Relaxed structures from a DFT study of Y on B's site at the coherent twin boundary on (111) in BAs (F-43m); a rotation twin

They can include metastable forms, forms that only their symmetry keeps from distorting, and reference structures, such as a clean host or a free molecule. Many lattices were held, and may come from another functional. Learned potentials proposed many of the starting structures, and made any amorphous part.

A periodic cell with the fault and a point defect at one site (144 As, 143 B and 1 Y atoms), relaxed in r2SCAN:
288
Lattice="10.1538 -5.8623 0 0 11.7246 0 0 0 33.2042" pbc="T T T"
As 5.147 2.947 1.936
As 1.712 8.723 1.936
As 8.5 -2.954 2.04
As 3.401 -0.011 2.014
As 6.794 -0.014 2.03
As 1.706 2.927 2.017
As 8.487 2.921 2.025
As 0.013 5.841 2.03
As 3.406 5.844 2.025
As 6.793 5.86 2.03
As 5.101 8.777 2.03
As 0.01 11.713 2.017
B 3.46 1.998 2.576
B 1.691 10.659 2.576
B 6.8 -3.912 2.733
B 5.091 -0.986 2.704
B 8.48 -1.003 2.733
B 6.797 1.945 2.708
B 1.71 4.876 2.727
B 5.105 4.884 2.716
B 8.478 4.873 2.727
B 0.015 7.791 2.716
B 3.406 7.796 2.708
B 0.035 1.933 2.762
As 3.722 2.294 4.551
As 1.566 10.285 4.551
As 6.811 -3.899 4.814
As 5.08 -0.98 4.775
As 8.474 -1.019 4.814
As 6.837 1.95 4.796
As 10.121 1.871 4.812
As 1.69 4.886 4.81
As 8.459 4.885 4.809
As 5.132 4.954 4.812
As 3.421 7.758 4.796
As 0.132 1.877 4.853
B 8.515 -4.876 5.508
B 6.775 -1.958 5.508
B 8.468 0.912 5.5
B 5.149 1.037 5.454
B 10.06 3.791 5.505
B 0.019 3.857 5.508
B 6.778 3.91 5.504
B 3.438 4.048 5.505
B 1.694 6.829 5.504
B 5.136 6.866 5.5
B 3.368 9.677 5.454
Y 2.532 0.492 5.799
As 6.747 -1.942 7.582
As 10.128 -1.933 7.596
As 5.044 1.019 7.588
As 8.434 0.984 7.576
As 3.363 3.927 7.594
As 6.753 3.929 7.583
As 10.127 3.917 7.593
As 1.666 6.842 7.584
As 8.43 6.85 7.596
As 5.056 6.859 7.577
As 3.332 9.777 7.588
As 1.514 1.08 7.989
B 5.053 -2.909 8.274
B 8.439 -2.919 8.292
B 6.737 0.009 8.274
B 10.118 0.015 8.285
B 8.435 2.938 8.282
B 5.056 2.965 8.289
B 3.365 5.881 8.282
B 6.739 5.885 8.285
B 1.652 8.794 8.289
B 3.32 0.037 8.372
B 1.651 3.039 8.411
B 10.04 5.844 8.41
As 5.051 -2.914 10.377
As 8.44 -2.919 10.391
As 3.365 0.011 10.437
As 6.741 0.013 10.377
As 10.124 0.019 10.384
As 5.048 2.949 10.389
As 8.431 2.94 10.384
As 3.361 5.884 10.384
As 6.737 5.878 10.384
As 1.662 8.809 10.389
As 1.668 2.999 10.473
As 10.083 5.849 10.473
B 6.744 -1.94 11.076
B 10.113 -1.92 11.117
B 1.653 0.999 11.111
B 5.059 0.995 11.093
B 8.431 0.99 11.078
B 3.375 3.944 11.117
B 6.742 3.923 11.08
B 10.118 3.898 11.117
B 1.665 6.855 11.08
B 5.05 6.858 11.078
B 8.411 6.857 11.117
B 3.36 9.776 11.093
As 6.744 -1.94 13.149
As 10.12 -1.933 13.172
As 1.666 0.992 13.171
As 5.058 0.993 13.158
As 8.436 0.989 13.15
As 3.374 3.93 13.172
As 6.748 3.922 13.151
As 10.129 3.906 13.172
As 1.669 6.851 13.151
As 5.054 6.856 13.15
As 8.426 6.858 13.172
As 3.361 9.778 13.158
B 6.74 -3.891 13.85
B 5.055 -0.965 13.84
B 3.365 1.969 13.847
B 6.749 1.969 13.843
B 1.671 4.9 13.846
B 8.438 4.896 13.846
B 3.361 7.825 13.843
B 1.669 10.756 13.847
B 10.125 -3.892 13.851
B 8.431 -0.961 13.85
B 10.13 1.957 13.85
B 5.063 4.904 13.85
As 6.747 -3.895 15.916
As 10.134 -3.897 15.916
As 5.059 -0.967 15.91
As 8.439 -0.965 15.916
As 3.369 1.965 15.914
As 6.753 1.966 15.912
As 10.136 1.958 15.916
As 1.675 4.897 15.914
As 5.064 4.899 15.916
As 8.443 4.895 15.914
As 3.367 7.825 15.912
As 1.675 10.756 15.914
B 10.137 -5.854 16.6
B 5.058 -2.921 16.601
B 8.442 -2.92 16.601
B 3.368 0.009 16.599
B 6.75 0.011 16.601
B 10.136 0.007 16.603
B 1.676 2.941 16.6
B 5.062 2.942 16.599
B 8.445 2.94 16.601
B 3.369 5.872 16.601
B 6.754 5.874 16.603
B 1.675 8.8 16.6
As 10.143 -5.856 18.667
As 5.064 -2.923 18.668
As 8.45 -2.924 18.668
As 3.374 0.007 18.667
As 6.757 0.008 18.668
As 10.142 0.005 18.669
As 1.682 2.938 18.667
As 5.066 2.938 18.667
As 8.451 2.938 18.668
As 3.374 5.869 18.668
As 6.759 5.87 18.669
As 1.681 8.799 18.667
B 8.452 -4.879 19.355
B 3.374 -1.948 19.355
B 6.758 -1.948 19.354
B 10.143 -1.949 19.355
B 1.682 0.983 19.354
B 5.066 0.983 19.355
B 8.451 0.983 19.355
B 3.375 3.914 19.354
B 6.759 3.914 19.354
B 10.144 3.914 19.354
B 1.682 6.845 19.355
B 5.067 6.846 19.355
As 8.457 -4.882 21.422
As 3.38 -1.951 21.422
As 6.764 -1.951 21.421
As 10.149 -1.951 21.422
As 1.688 0.98 21.421
As 5.072 0.98 21.422
As 8.457 0.98 21.422
As 3.38 3.911 21.422
As 6.765 3.911 21.421
As 10.15 3.911 21.422
As 1.688 6.842 21.422
As 5.072 6.843 21.422
B 6.766 -3.906 22.108
B 10.15 -3.906 22.108
B 1.689 -0.975 22.108
B 5.073 -0.975 22.108
B 8.458 -0.975 22.108
B 3.381 1.956 22.108
B 6.765 1.956 22.108
B 10.15 1.956 22.108
B 1.689 4.887 22.108
B 5.073 4.887 22.108
B 8.458 4.887 22.108
B 3.381 7.819 22.109
As 6.771 -3.909 24.174
As 1.695 -0.978 24.174
As 5.079 -0.978 24.174
As 8.463 -0.978 24.174
As 0.002 1.953 24.173
As 3.387 1.953 24.174
As 6.771 1.953 24.174
As 1.694 4.884 24.174
As 5.079 4.885 24.174
As 8.464 4.885 24.174
As 0.002 7.816 24.174
As 3.386 7.816 24.174
B 5.08 -2.933 24.862
B 8.464 -2.933 24.863
B 0.004 -0.001 24.861
B 3.388 -0.002 24.863
B 6.772 -0.001 24.862
B 1.695 2.928 24.861
B 5.079 2.93 24.863
B 8.464 2.93 24.862
B 0.002 5.861 24.862
B 3.387 5.861 24.862
B 6.772 5.862 24.862
B 1.695 8.792 24.863
As 0.011 -0.004 26.948
As 1.701 2.923 26.948
As 8.47 2.927 26.95
As 3.393 5.856 26.95
As 6.778 5.858 26.95
As 5.086 -2.937 26.951
As 8.47 -2.936 26.953
As 3.394 -0.006 26.952
As 6.778 -0.005 26.951
As 5.086 2.926 26.953
As 0.008 5.856 26.95
As 1.701 8.788 26.953
B 6.778 -3.913 27.645
B 1.703 -0.982 27.645
B 5.088 -0.984 27.644
B 8.471 -0.982 27.645
B 0.01 1.948 27.644
B 3.394 1.947 27.645
B 6.78 1.948 27.643
B 1.701 4.875 27.637
B 5.087 4.881 27.643
B 8.475 4.883 27.637
B 0.009 7.81 27.643
B 3.395 7.81 27.643
As 6.783 -3.916 29.71
As 1.708 -0.986 29.71
As 5.094 -0.987 29.707
As 8.474 -0.986 29.71
As 0.013 1.946 29.709
As 3.399 1.944 29.71
As 6.786 1.947 29.707
As 1.705 4.868 29.696
As 5.093 4.878 29.706
As 8.482 4.881 29.696
As 0.014 7.805 29.706
As 3.399 7.804 29.707
B 8.476 -4.893 30.395
B 3.403 -1.964 30.393
B 6.785 -1.964 30.401
B 1.707 0.968 30.4
B 5.095 0.966 30.393
B 8.476 0.968 30.399
B 0.013 3.899 30.395
B 3.4 3.9 30.391
B 6.797 3.908 30.378
B 1.707 6.815 30.378
B 5.092 6.83 30.399
B 0.015 9.761 30.391
As 6.811 3.911 32.436
As 1.71 6.801 32.436
As 8.48 -4.893 32.464
As 6.791 -1.968 32.473
As 1.708 0.967 32.47
As 5.103 0.967 32.459
As 8.481 0.965 32.47
As 0.016 3.895 32.464
As 3.41 3.896 32.457
As 5.096 6.827 32.47
As 0.022 9.753 32.457
As 3.406 9.752 32.459
B 3.405 -0.012 33.148
B 5.134 2.939 33.096
B 1.713 8.739 33.097
B 5.098 -2.944 33.16
B 8.484 -2.944 33.166
B 6.79 -0.013 33.16
B 1.71 2.926 33.152
B 8.486 2.922 33.152
B 0.017 5.844 33.156
B 3.404 5.845 33.153
B 6.793 5.856 33.156
B 0.013 11.711 33.152

A periodic cell with the fault and a point defect at one site (144 As, 143 B and 1 Y atoms), relaxed in r2SCAN:
288
Lattice="10.1538 -5.8623 0 0 11.7246 0 0 0 33.2042" pbc="T T T"
As 5.076 -2.93 2.05
As 8.459 2.93 2.05
As 8.462 -2.932 2.05
As 3.384 0 2.053
As 6.769 -0.001 2.053
As 1.692 2.93 2.053
As 5.076 2.93 2.053
As 0 5.861 2.05
As 3.384 5.862 2.053
As 6.768 5.861 2.05
As 10.153 5.861 2.053
As 1.692 8.794 2.05
B 6.768 -3.909 2.735
B 1.692 -0.977 2.744
B 5.076 -0.977 2.744
B 8.463 -0.979 2.742
B 0.001 1.953 2.744
B 3.384 1.954 2.746
B 6.768 1.953 2.744
B 1.693 4.884 2.744
B 5.076 4.884 2.744
B 8.459 4.884 2.742
B -0.001 7.816 2.735
B 3.384 7.818 2.742
As 1.691 -0.977 4.817
As 5.077 -0.977 4.817
As 8.464 -0.98 4.814
As 0 1.952 4.817
As 3.384 1.953 4.82
As 6.768 1.952 4.817
As 1.693 4.884 4.817
As 5.075 4.884 4.817
As 8.458 4.883 4.814
As 0 7.815 4.802
As 3.384 7.818 4.814
As 6.769 7.815 4.802
B 3.384 -1.951 5.509
B 6.771 -1.96 5.497
B 1.692 0.977 5.512
B 5.076 0.976 5.512
B 8.466 0.977 5.497
B 0.003 3.905 5.509
B 3.384 3.907 5.512
B 6.766 3.905 5.509
B 10.152 3.903 5.498
B 1.689 6.842 5.497
B 5.08 6.842 5.497
B 8.456 6.839 5.497
As 3.384 -1.953 7.582
As 6.774 -1.962 7.564
As 1.686 0.973 7.588
As 5.082 0.973 7.587
As 8.47 0.975 7.564
As 0.002 3.906 7.583
As 3.384 3.914 7.588
As 6.767 3.906 7.582
As 10.148 3.9 7.564
As 1.689 6.846 7.564
As 5.08 6.846 7.564
As 8.453 6.837 7.563
B 6.79 -0.013 8.246
B 10.132 5.849 8.246
B 3.384 5.886 8.247
B 5.08 -2.928 8.267
B 8.464 -2.938 8.267
B 3.384 0.003 8.28
B 1.696 2.928 8.281
B 5.073 2.928 8.28
B 8.459 2.925 8.267
B 0.006 5.862 8.267
B 6.763 5.862 8.267
B 1.689 8.797 8.267
As 6.814 -0.027 10.326
As 10.11 5.836 10.326
As 3.385 5.913 10.326
As 5.085 -2.928 10.362
As 8.461 -2.941 10.362
As 3.384 -0.026 10.39
As 1.671 2.943 10.39
As 5.098 2.943 10.39
As 8.462 2.921 10.362
As 0.008 5.866 10.362
As 6.762 5.866 10.362
As 1.684 8.797 10.362
B 6.78 -1.969 11.065
B 10.138 -1.946 11.074
B 1.601 0.924 11.054
B 5.168 0.923 11.054
B 8.479 0.973 11.065
B 6.785 3.916 11.074
B 10.142 3.894 11.065
B 3.384 4.012 11.054
B 8.444 6.835 11.066
B 1.686 6.855 11.066
B 5.083 6.855 11.065
B 3.384 9.751 11.074
Y 3.384 1.953 12.82
As 6.824 -2.022 13.142
As 10.152 -1.953 13.143
As 1.246 0.719 13.118
As 5.523 0.719 13.118
As 8.547 0.963 13.142
As 10.1 3.841 13.142
As 6.772 3.909 13.143
As 3.385 4.422 13.118
As 8.377 6.825 13.143
As 1.662 6.919 13.143
As 5.108 6.919 13.142
As 3.386 9.767 13.143
B 6.769 -3.909 13.84
B 8.47 -0.983 13.834
B 8.453 4.88 13.834
B 0 7.816 13.84
B 3.385 7.826 13.834
B 10.003 -3.906 13.853
B 5.15 -1.11 13.852
B 6.92 1.957 13.852
B 1.614 5.014 13.852
B 5.156 5.014 13.852
B 1.62 10.614 13.853
As 3.385 1.954 15.757
As 6.77 -3.909 15.912
As 10.142 -3.907 15.912
As 5.083 -0.989 15.912
As 8.467 -0.98 15.909
As 6.782 1.955 15.912
As 1.686 4.895 15.913
As 5.085 4.895 15.912
As 8.457 4.882 15.909
As 0.001 7.816 15.912
As 3.385 7.822 15.909
As 1.688 10.736 15.912
B 8.458 -2.932 16.605
B 3.385 0.025 16.557
B 6.775 -0.003 16.592
B 10.152 0.003 16.605
B 1.715 2.918 16.557
B 5.056 2.918 16.557
B 8.466 2.931 16.605
B 3.385 5.868 16.592
B 6.772 5.865 16.605
B 10.149 5.859 16.592
B 1.691 8.79 16.605
B 5.08 8.79 16.605
As 3.386 0.001 18.638
As 1.695 2.931 18.638
As 5.077 2.931 18.638
As 8.461 -2.929 18.673
As 0.001 0 18.664
As 6.77 0 18.664
As 10.153 0.001 18.673
As 8.464 2.933 18.673
As 3.386 5.862 18.664
As 6.772 5.863 18.672
As 1.694 8.792 18.673
As 5.077 8.792 18.673
B 1.697 0.979 19.34
B 5.074 0.979 19.34
B 3.386 3.904 19.34
B 8.464 -4.885 19.358
B 6.769 -1.953 19.359
B 3.386 -1.949 19.352
B 8.461 0.978 19.359
B 0.006 3.906 19.352
B 6.765 3.906 19.352
B 1.693 6.838 19.359
B 5.078 6.838 19.358
B 0.002 9.771 19.358
As 8.464 -4.885 21.428
As 3.386 -1.951 21.424
As 6.77 -1.952 21.428
As 1.695 0.978 21.416
As 5.076 0.978 21.416
As 8.461 0.977 21.428
As 0.003 3.907 21.423
As 3.386 3.907 21.416
As 6.768 3.907 21.423
As 1.694 6.839 21.428
As 5.077 6.839 21.428
As 0.002 9.772 21.428
B 6.77 -3.908 22.116
B 1.694 -0.974 22.114
B 5.077 -0.974 22.114
B 8.464 -0.978 22.116
B 0.003 1.954 22.113
B 3.385 1.955 22.11
B 6.768 1.954 22.114
B 1.695 4.884 22.113
B 5.076 4.884 22.114
B 8.461 4.885 22.115
B 0.001 7.817 22.116
B 3.385 7.818 22.115
As 6.769 -3.908 24.186
As 1.693 -0.975 24.184
As 5.077 -0.975 24.184
As 8.462 -0.977 24.185
As 0.001 1.954 24.184
As 3.385 1.955 24.182
As 6.768 1.954 24.184
As 1.694 4.885 24.184
As 5.076 4.885 24.184
As 8.461 4.885 24.185
As 0 7.817 24.186
As 3.385 7.818 24.185
B 5.077 -2.93 24.876
B 8.462 -2.931 24.876
B 0 0 24.876
B 3.385 0.001 24.876
B 6.769 0 24.876
B 1.693 2.931 24.875
B 5.076 2.931 24.876
B 8.461 2.931 24.876
B 0.001 5.862 24.876
B 3.385 5.863 24.876
B 6.768 5.862 24.876
B 1.692 8.795 24.876
As 5.076 -2.93 26.969
As 8.461 -2.931 26.969
As -0.001 0.001 26.968
As 3.384 0.001 26.968
As 6.768 0.001 26.969
As 1.692 2.931 26.968
As 5.076 2.931 26.968
As 8.461 2.932 26.969
As 0 5.863 26.969
As 3.384 5.863 26.969
As 6.768 5.863 26.969
As 1.692 8.794 26.969
B 6.769 -3.907 27.664
B 1.692 -0.976 27.664
B 5.076 -0.976 27.664
B 8.461 -0.976 27.664
B 0 1.955 27.664
B 3.384 1.955 27.665
B 6.768 1.955 27.664
B 1.692 4.886 27.664
B 5.076 4.886 27.664
B 8.461 4.886 27.664
B -0.001 7.817 27.664
B 3.384 7.817 27.664
As 6.768 -3.908 29.732
As 1.691 -0.977 29.732
As 5.076 -0.976 29.732
As 8.461 -0.977 29.732
As -0.001 1.954 29.732
As 3.383 1.954 29.733
As 6.768 1.954 29.732
As 10.153 1.954 29.732
As 1.691 4.885 29.732
As 5.076 4.886 29.732
As 8.46 4.885 29.732
As 3.384 7.817 29.732
B 8.46 -4.885 30.422
B 3.384 -1.953 30.422
B 6.768 -1.953 30.423
B 1.691 0.977 30.423
B 5.076 0.977 30.423
B 8.46 0.977 30.422
B -0.001 3.908 30.422
B 3.384 3.909 30.423
B 6.768 3.908 30.422
B 1.691 6.84 30.422
B 5.076 6.84 30.423
B -0.001 9.771 30.423
As 8.46 -4.886 32.494
As 3.384 -1.953 32.493
As 6.768 -1.954 32.494
As 1.691 0.977 32.494
As 5.076 0.977 32.495
As 8.46 0.976 32.494
As 0 3.907 32.493
As 3.384 3.908 32.495
As 6.767 3.907 32.493
As 10.153 3.908 32.494
As 1.691 6.839 32.494
As 5.076 6.839 32.494
B 10.153 -5.863 33.185
B 5.075 -2.93 33.183
B 8.462 -2.931 33.183
B 3.384 0 33.185
B 6.769 0 33.185
B 1.692 2.931 33.185
B 5.076 2.931 33.185
B 8.46 2.931 33.183
B 0 5.861 33.183
B 3.384 5.862 33.185
B 6.768 5.861 33.183
B 1.692 8.794 33.183

A periodic cell with the fault and a point defect at one site (144 As, 143 B and 1 Y atoms), relaxed in r2SCAN:
288
Lattice="10.1538 -5.8623 0 0 11.7246 0 0 0 33.2042" pbc="T T T"
As 5.086 -2.926 2.038
As 8.471 -2.926 2.036
As 0.008 0.005 2.041
As 3.392 0.005 2.041
As 6.777 0.005 2.04
As 1.7 2.936 2.041
As 5.084 2.936 2.04
As 8.468 2.937 2.037
As 0.008 5.868 2.038
As 3.392 5.867 2.04
As 6.778 5.866 2.037
As 1.701 8.8 2.037
B 6.781 -3.904 2.719
B 1.701 -0.971 2.728
B 5.086 -0.972 2.727
B 8.472 -0.972 2.724
B 0.009 1.959 2.728
B 3.393 1.959 2.728
B 6.778 1.96 2.727
B 1.701 4.891 2.727
B 5.086 4.89 2.727
B 8.47 4.891 2.728
B 0.009 7.826 2.719
B 3.394 7.823 2.724
As 6.788 -3.903 4.782
As 1.705 -0.968 4.797
As 5.09 -0.971 4.795
As 8.476 -0.969 4.791
As 0.013 1.962 4.797
As 3.397 1.962 4.797
As 6.783 1.963 4.795
As 1.704 4.895 4.795
As 5.091 4.894 4.795
As 8.475 4.894 4.797
As 0.014 7.831 4.782
As 3.399 7.826 4.791
B 8.476 -4.878 5.485
B 6.786 -1.954 5.47
B 3.398 -1.947 5.483
B 1.706 0.986 5.486
B 5.091 0.985 5.483
B 8.484 0.99 5.47
B 0.012 3.917 5.483
B 3.398 3.918 5.483
B 6.784 3.917 5.484
B 1.7 6.855 5.47
B 5.099 6.853 5.47
B 0.013 9.781 5.485
As 6.794 -1.956 7.531
As 5.101 0.981 7.549
As 8.495 0.991 7.531
As 3.399 3.928 7.549
As 1.703 6.863 7.531
As 5.105 6.863 7.532
As 8.482 -4.878 7.557
As 3.4 -1.944 7.551
As 1.709 0.988 7.553
As 0.015 3.918 7.551
As 6.787 3.92 7.553
As 0.015 9.786 7.557
B 5.098 -2.914 8.238
B 8.481 -2.927 8.245
B 3.4 0.006 8.24
B 6.821 -0.007 8.189
B 1.704 2.943 8.24
B 5.096 2.943 8.235
B 8.48 2.941 8.244
B 0.025 5.873 8.238
B 3.404 5.912 8.189
B 6.786 5.874 8.244
B 1.705 8.809 8.245
B 0.019 0.012 8.256
As 5.1 -2.915 10.336
As 8.482 -2.932 10.342
As 3.398 0.003 10.331
As 6.836 -0.018 10.252
As 1.701 2.942 10.33
As 5.09 2.939 10.327
As 8.484 2.944 10.341
As 0.025 5.875 10.336
As 3.402 5.931 10.252
As 6.791 5.876 10.341
As 1.702 8.813 10.342
As 0.036 0.022 10.356
B 5.149 0.932 10.902
B 3.381 3.994 10.901
B 6.796 -1.955 11.034
B 3.401 -1.948 11.041
B 8.487 0.986 11.026
B 0.013 3.92 11.04
B 6.779 3.915 11.02
B 1.705 6.864 11.034
B 5.097 6.858 11.025
B 8.488 -4.883 11.051
B 1.728 0.998 11.084
B 0.015 9.794 11.051
As 5.389 0.65 12.876
As 3.257 4.342 12.876
As 8.498 -4.897 13.128
As 6.823 -2.024 13.124
As 10.15 -1.954 13.119
As 8.524 0.979 13.109
As 6.766 3.906 13.087
As 1.659 6.921 13.124
As 5.11 6.893 13.109
As 0.008 9.808 13.128
As 3.382 9.767 13.119
As 1.82 1.051 13.175
B 6.824 -3.936 13.815
B 5.13 -1.117 13.812
B 8.468 -0.981 13.815
B 1.707 -0.931 13.818
B 0.047 1.944 13.818
B 6.834 1.892 13.766
B 8.461 4.885 13.819
B 1.598 5.002 13.812
B 5.055 4.972 13.766
B 3.385 7.825 13.815
B 0.003 7.878 13.815
Y 4.208 2.43 14.171
As 10.123 -3.919 15.905
As 5.058 -1.001 15.901
As 8.445 -0.997 15.894
As 6.743 1.912 15.901
As 10.128 1.947 15.895
As 1.662 4.881 15.901
As 5.027 4.883 15.901
As 8.44 4.872 15.893
As 3.36 7.812 15.894
As 6.75 7.797 15.895
As 1.668 10.726 15.905
As 3.227 1.863 16.403
B 8.433 -2.95 16.6
B 6.748 -0.035 16.598
B 10.124 -0.009 16.597
B 8.431 2.924 16.589
B 6.749 5.839 16.59
B 10.132 5.849 16.598
B 3.344 5.861 16.598
B 1.662 8.778 16.6
B 5.055 8.772 16.597
B 3.348 -0.121 16.718
B 5.035 2.907 16.698
B 1.57 2.96 16.718
As 8.43 -2.943 18.68
As 6.744 -0.02 18.676
As 10.121 -0.011 18.679
As 5.067 2.925 18.733
As 8.431 2.918 18.673
As 3.355 5.85 18.676
As 6.742 5.841 18.673
As 10.126 5.846 18.673
As 1.666 8.771 18.68
As 5.051 8.77 18.68
As 3.358 -0.084 18.758
As 1.606 2.95 18.758
B 6.739 -1.973 19.368
B 10.088 -1.947 19.423
B 5.053 0.947 19.383
B 1.659 0.957 19.383
B 8.432 0.965 19.364
B 3.347 3.902 19.383
B 6.756 3.9 19.395
B 10.128 3.891 19.362
B 1.661 6.822 19.368
B 5.053 6.819 19.365
B 8.434 6.825 19.362
B 3.359 9.709 19.423
As 6.744 -1.968 21.442
As 1.665 0.96 21.449
As 8.437 0.966 21.44
As 10.131 3.894 21.437
As 1.669 6.823 21.442
As 5.055 6.822 21.44
As 8.438 6.825 21.437
As 10.11 -1.956 21.472
As 5.057 0.959 21.45
As 3.36 3.899 21.45
As 6.756 3.9 21.457
As 3.362 9.732 21.473
B 10.126 -3.92 22.135
B 5.054 -0.997 22.138
B 8.426 -0.982 22.148
B 3.362 1.94 22.13
B 6.749 1.942 22.134
B 10.131 1.941 22.128
B 1.664 4.874 22.138
B 5.057 4.873 22.134
B 8.446 4.875 22.136
B 3.363 7.787 22.148
B 6.747 7.802 22.128
B 1.669 10.728 22.135
As 10.135 -3.919 24.201
As 5.061 -0.989 24.203
As 8.438 -0.983 24.208
As 3.368 1.943 24.198
As 6.754 1.944 24.201
As 10.137 1.944 24.197
As 1.675 4.876 24.203
As 5.061 4.875 24.201
As 8.449 4.877 24.202
As 3.369 7.797 24.208
As 6.753 7.805 24.197
As 1.674 10.735 24.201
B 8.444 -2.94 24.889
B 3.369 -0.011 24.887
B 6.75 -0.008 24.896
B 10.136 -0.009 24.89
B 1.676 2.921 24.887
B 5.062 2.921 24.888
B 8.447 2.922 24.888
B 3.369 5.848 24.896
B 6.755 5.853 24.888
B 10.139 5.853 24.892
B 1.677 8.781 24.889
B 5.062 8.781 24.89
As 8.452 -2.938 26.978
As 3.375 -0.007 26.977
As 6.758 -0.005 26.982
As 10.144 -0.006 26.979
As 1.683 2.924 26.977
As 5.068 2.924 26.978
As 8.452 2.925 26.978
As 3.375 5.853 26.982
As 6.76 5.856 26.978
As 10.145 5.856 26.98
As 1.683 8.786 26.978
As 5.068 8.786 26.979
B 10.146 -3.914 27.671
B 5.068 -0.983 27.671
B 8.453 -0.983 27.671
B 3.376 1.948 27.67
B 6.761 1.949 27.671
B 10.145 1.949 27.671
B 1.683 4.879 27.671
B 5.07 4.879 27.672
B 8.453 4.879 27.671
B 3.377 7.81 27.671
B 6.761 7.81 27.671
B 1.684 10.741 27.671
As 10.151 -3.911 29.735
As 5.073 -0.98 29.735
As 8.459 -0.98 29.735
As 3.381 1.951 29.734
As 6.766 1.952 29.735
As 10.151 1.951 29.735
As 1.689 4.882 29.735
As 5.074 4.882 29.735
As 8.458 4.882 29.735
As 3.381 7.814 29.735
As 6.766 7.814 29.735
As 1.689 10.745 29.735
B 6.767 -1.956 30.421
B 10.152 -1.956 30.422
B 1.69 0.975 30.422
B 5.075 0.975 30.422
B 8.459 0.975 30.422
B 3.383 3.906 30.421
B 6.767 3.906 30.422
B 10.151 3.906 30.421
B 1.69 6.837 30.421
B 5.075 6.837 30.422
B 8.459 6.837 30.421
B 3.383 9.769 30.422
As 8.464 -4.885 32.488
As 3.387 -1.953 32.488
As 6.772 -1.953 32.488
As 1.695 0.978 32.49
As 5.079 0.978 32.489
As 8.464 0.978 32.489
As 0.003 3.909 32.488
As 3.387 3.909 32.489
As 6.771 3.909 32.488
As 1.695 6.841 32.489
As 5.079 6.84 32.489
As 0.002 9.772 32.489
B 5.081 -2.929 33.175
B 8.466 -2.929 33.174
B 0.003 0.002 33.177
B 3.388 0.002 33.177
B 6.773 0.002 33.176
B 1.696 2.933 33.177
B 5.08 2.933 33.176
B 8.464 2.933 33.175
B 0.004 5.864 33.175
B 3.388 5.864 33.176
B 6.773 5.863 33.175
B 1.696 8.796 33.174
